We ran SevenNet-0 (machine-learned potential) on an isolated sheet of PbSnSeS2 (remark: doubtful: it includes the strain energy of another functional's geometry) and found that its mixing energy relative to isostructural PbSnSe3 and PbSnS3 sheets is 3.855 meV per atom.

We ran PBE on a sheet of Pb2Sn2Se5S (remark: doubtful: it includes the strain energy of another functional's geometry) and found that its mixing energy relative to isostructural PbSnSe3 and PbSnS3 sheets is 2.167 meV per atom.